Simulation summary

monoclinic InGaZnO4 (IGZO) in P2/m, selenium on the oxygen site, cation-ordered structure, lowest-energy configuration for each charge state | DD-r²SCAN (remark: not checked against measurements) | minimum principal component of the elastic dipole tensor for q = 0 (positive = expansive) 16.4 eV | intermediate eigenvalue of the elastic dipole tensor in charge state 0 (positive for lattice expansion) 17.2 eV | maximum eigenvalue of the elastic dipole tensor P_ij for q = 0 (positive = expansive) 26.2 eV
α-quartz SiO2 in P3221, As on Si's site next to a vacancy of O, in its lowest form at each charge | HSE06 (remark: not checked against measurements) | minimum principal component of the elastic dipole tensor, charge state -1, Fermi level at the valence band maximum (positive for expansion) -3.7 eV | intermediate principal component of the defect elastic dipole in charge state -1, Fermi energy at the valence-band maximum, positive for a defect that expands the host 1.2 eV | largest principal value of the elastic dipole tensor in charge state -1 with the Fermi level at the VBM (positive for lattice expansion) 5.6 eV
CuAu-I ordered In0.5Ga0.5As, nitrogen–vacancy complex (N_As–V_As), ordered alloy, at the energy minimum of the migration path | HSE06 (remark: a rival form or path lies close; not checked against measurements) | minimum principal component of the elastic dipole tensor, charge state +1, Fermi level at the valence band maximum (positive for expansion) -22.4 eV | intermediate principal component of the defect elastic dipole in charge state +1, Fermi energy at the valence-band maximum, positive for a defect that expands the host -18.1 eV | largest principal value of the elastic dipole tensor in charge state +1 with the Fermi level at the VBM (positive for lattice expansion) -5.9 eV
zinc-blende ZnS, phosphorus interstitial, in the lowest-energy configuration along its migration path | r²SCAN (remark: a rival form or path lies close; not checked against measurements) | minimum principal component of the elastic dipole tensor, charge state -1, Fermi level at the valence band maximum (positive for expansion) 5.4 eV | intermediate principal component of the defect elastic dipole in charge state -1, Fermi energy at the valence-band maximum, positive for a defect that expands the host 6.3 eV | largest principal value of the elastic dipole tensor in charge state -1 with the Fermi level at the VBM (positive for lattice expansion) 21.0 eV